DFT results

(110)-oriented Ag₈In₃ surface in C2/m, monoclinic, 3.7 Å thick layer by r2SCAN -> work function 4.1 eV
(101̄1)-oriented zeta-V₄C₃ surface, 10.0 Å thick layer by HSE06 -> work function 4.8 eV
(110)-oriented Y₃PdZn₂ surface in P4/mmm, tetragonal, 5.0 Å thick layer by r2SCAN+SOC -> work function 3.2 eV
(101)-oriented Zr₄CuAs surface in P4/mcc, tetragonal, 6.2 Å thick layer by PBEsol -> work function 3.6 eV
La2Pd2In in P4/mbm, (100) surface, 7.8 Å film by r2SCAN+SOC -> work function 2.7 eV
Ta5Rh in Cmmm, (010) surface, 20.3 Å film by HSE06 -> work function 4.8 eV
(110)-oriented Co₂AlSi surface in P4/mmm, tetragonal, 7.6 Å thick layer by LDA -> work function 5.2 eV
(110)-oriented Fe₃Co₂Ni₃ surface in P4mm, tetragonal, 6.9 Å thick layer by r2SCAN -> work function 4.5 eV